First-principles data

Mo6Ta [R-3] / r2SCAN / resistivity times mean free path along worst axis: 8.46 ×10⁻¹⁶ Ω m²
NbTi3Cu3O12 [R-3] / r2SCAN / resistivity times mean free path along worst axis: 108 ×10⁻¹⁶ Ω m²
Ga2Zr [I4_1/amd] / r2SCAN / resistivity times mean free path along worst axis: 26.4 ×10⁻¹⁶ Ω m²
Ir9La2Ca [R-3m] / r2SCAN / resistivity times mean free path along worst axis: 18.2 ×10⁻¹⁶ Ω m²
MgIn [C2/m] / r2SCAN / resistivity times mean free path along worst axis: 11.5 ×10⁻¹⁶ Ω m²
InPt12Mn3 [P4/mmm] / r2SCAN / resistivity times mean free path along worst axis: 13.9 ×10⁻¹⁶ Ω m² / spin polarisation of current: 11 %
In7Ni2La3 [Cmmm] / r2SCAN / resistivity times mean free path along worst axis: 58.8 ×10⁻¹⁶ Ω m²
FePdO4 [I41md] / r²SCAN+U / resistivity times mean free path along worst axis: 86.9 ×10⁻¹⁶ Ω m² / spin polarisation of current: 60 %
Sc2PtSn [P4/mmm] / r2SCAN / resistivity times mean free path along worst axis: 15.0 ×10⁻¹⁶ Ω m²
Sn2MgCa2 [P4/mbm] / r2SCAN / resistivity times mean free path along worst axis: 40.8 ×10⁻¹⁶ Ω m² / spin polarisation of current: 17 %
CoRh5Al6 [Immm] / r2SCAN / resistivity times mean free path along worst axis: 24.8 ×10⁻¹⁶ Ω m²
RhRuYP2 [I-4m2] / r2SCAN / resistivity times mean free path along worst axis: 18.8 ×10⁻¹⁶ Ω m²